DFT results

We ran HSE06 on r²SCAN geometries on a Ga atom (bonded to 4 O; to 5 O without the defect; 3.75 Å from the defect) at an O vacancy holding one H (charge -1; as H on metal; the missing O was bonded to 2 Ga and 1 Zn; nearest metals Ga at 1.3 Å, Ga at 1.7 Å, Zn at 2.1 Å, Ga at 3.0 Å and Ga at 3.5 Å) in amorphous In-Ga-Zn oxide (In:Ga:Zn = 1:4:1) (remark: such values missed their lab check; a learned potential made the glass; metals trap two of the electrons, and in HSE06 such forms are almost never as stable as charge +1) and found that its ⁷¹Ga C_Q is 20.8 MHz.
When a Ga atom (bonded to 4 O; 3.87 Å from the defect) (the higher in coupling of 2 such) at an O vacancy (charge +2; the missing O was bonded to 3 Ga; nearest metals Ga at 1.8 Å, Ga at 1.9 Å, Ga at 3.3 Å, Ga at 3.5 Å and Ga at 3.6 Å) in amorphous In-Ga oxide (In:Ga = 1:5) is calculated with LAK on r²SCAN geometries (remark: such values missed their lab check; a learned potential made the glass; includes a lasting rearrangement of the glass), the ⁷¹Ga C_Q is -9.0 MHz.